Within DFT-r2SCAN, Ca2RhAl3 (10-10) in P6_3/mmc (top layer Ca2Al, then 2 Al) is found to have a surface energy of 1.0 J/m².